Pd5In6 (No. 71) by r²SCAN => C_abs/V of a small sphere in water (400–700 nm) 25 μm²/μm³, C_abs/V of a small sphere in water (700–1350 nm) 4.3 μm²/μm³
Sc3ZrAg2 (No. 123) by r²SCAN => C_abs/V of a small sphere in water (400–700 nm) 23 μm²/μm³, C_abs/V of a small sphere in water (700–1350 nm) 6.2 μm²/μm³
LaRuGe (P4/nmm) by r²SCAN => C_abs/V of a small sphere in water (400–700 nm) 14 μm²/μm³, C_abs/V of a small sphere in water (700–1350 nm) 5.9 μm²/μm³
La3Pd4Ge4 (No. 71) by r²SCAN => C_abs/V of a small sphere in water (400–700 nm) 19 μm²/μm³, C_abs/V of a small sphere in water (700–1350 nm) 8.3 μm²/μm³
Mg2CuAu8 (No. 71) by r²SCAN => C_abs/V of a small sphere in water (400–700 nm) 24 μm²/μm³, C_abs/V of a small sphere in water (700–1350 nm) 2.3 μm²/μm³
La6SbAs2P3 (C2/m) by r²SCAN+rVV10 => C_abs/V of a small sphere in water (400–700 nm) 10 μm²/μm³, C_abs/V of a small sphere in water (700–1350 nm) 4.9 μm²/μm³
MnRu (No. 221) by r²SCAN => C_abs/V of a small sphere in water (400–700 nm) 11 μm²/μm³, C_abs/V of a small sphere in water (700–1350 nm) 4.3 μm²/μm³
Y3NiIn3Ga2 (P-62m) by r²SCAN => C_abs/V of a small sphere in water (400–700 nm) 12 μm²/μm³, C_abs/V of a small sphere in water (700–1350 nm) 4.1 μm²/μm³
La5NiZn4 (P4/mmm) by r²SCAN => C_abs/V of a small sphere in water (400–700 nm) 19 μm²/μm³, C_abs/V of a small sphere in water (700–1350 nm) 5.5 μm²/μm³
HfZr2Ru5Si2 (No. 127) by r²SCAN => C_abs/V of a small sphere in water (400–700 nm) 8.8 μm²/μm³, C_abs/V of a small sphere in water (700–1350 nm) 2.2 μm²/μm³
Mg5Rh6Te (No. 65) by r²SCAN => C_abs/V of a small sphere in water (400–700 nm) 19 μm²/μm³, C_abs/V of a small sphere in water (700–1350 nm) 5.6 μm²/μm³
Sc4MnGa3 (No. 166) by r²SCAN => C_abs/V of a small sphere in water (400–700 nm) 14 μm²/μm³, C_abs/V of a small sphere in water (700–1350 nm) 6.6 μm²/μm³
Sr2Au4SnSi3 (No. 115) by r²SCAN => C_abs/V of a small sphere in water (400–700 nm) 21 μm²/μm³, C_abs/V of a small sphere in water (700–1350 nm) 6.9 μm²/μm³
AgTi3Se6 (R-3) by r²SCAN => C_abs/V of a small sphere in water (400–700 nm) 13 μm²/μm³, C_abs/V of a small sphere in water (700–1350 nm) 6.7 μm²/μm³
V2CrNiIr2Al2 (No. 115) by r²SCAN => C_abs/V of a small sphere in water (400–700 nm) 8.7 μm²/μm³, C_abs/V of a small sphere in water (700–1350 nm) 4.9 μm²/μm³
Y3Ru2 (No. 176) by r²SCAN => C_abs/V of a small sphere in water (400–700 nm) 12 μm²/μm³, C_abs/V of a small sphere in water (700–1350 nm) 4.4 μm²/μm³